{"compound": "O adatom on Rh(111) with a preadsorbed N,N′-dimethylacetamidinate coverage of 2.5 nm⁻²", "system": "1.57 nm² cell, Me-amd: N,N'-dimethylacetamidinate", "method": "rev-vdW-DF2", "remark": "this method missed its lab check on clean surfaces", "formation energy (against H2O(g) and H2(g)) [eV]": 0.16}
{"compound": "Ir–cyclo[C(CHCH3)CHCHCHCH] fragment on the Ir(111) surface carrying 3.9 preadsorbed N atoms per nm²", "system": "1.03 nm² cell", "method": "r2SCAN+rVV10//rev-vdW-DF2", "remark": "the same calculation in rev-vdW-DF2 missed its lab check on clean surfaces", "formation energy (against Ir(s), CH4(g) and H2(g)) [eV]": 7.63, "change in adsorption energy from the clean surface (positive if weaker) [eV]": 0.56}
{"compound": "Al(CH3CH(CH2)CH3)Cl adsorbed on Al-terminated NiAl(100)", "method": "r2SCAN+rVV10//rev-vdW-DF2", "remark": "the same calculation in rev-vdW-DF2 missed its lab check", "formation energy (against Al(s), CH4(g), HCl(g) and H2(g)) [eV]": -0.01}
{"compound": "O adatom on Ru(0001) with a preadsorbed N,N′-dimethylacetamidinate coverage of 1.9 nm⁻²", "system": "1.59 nm² cell, Me-amd: N,N'-dimethylacetamidinate", "method": "r2SCAN+rVV10//rev-vdW-DF2", "remark": "the same calculation in rev-vdW-DF2 missed its lab check on clean surfaces", "formation energy (against H2O(g) and H2(g)) [eV]": -0.70}